Calculated properties

Task: estimate the DD-PBE0 on HSE06 geometries result for In_Zr in baddeleyite (zirconium(IV) oxide) (charge +1, spin 1, about C1 symmetry, nucleus: Zr with 7 O at 2.08 to 2.21 Å, 3.75 Å from the atom with the most spin) (remark: a lower, rearranged state exists; the isotropic part lacks core polarization).
Answer: ⁹¹Zr anisotropic hyperfine coupling constant b (A∥ = a + 2b) -0.27 MHz

Q: What does PBEsol on HSE06 geometries give for a Vac_O-Si_Hf pair in ordered Hf0.5Zr0.5O2 [No. 7] (polar orthorhombic phase, Hf and Zr in alternate (001) planes, charge -1, spin 1/2, on the O site with 2 Hf and 1 Zr at a mean 2.11 Å, about C1 symmetry, nucleus: Zr with 7 O at 2.09 to 2.29 Å, 3.12 Å from the atom with the most spin) (remark: the isotropic part lacks core polarization)?
A: The ⁹¹Zr anisotropic hyperfine coupling constant b (A∥ = a + 2b) is -4.83 MHz.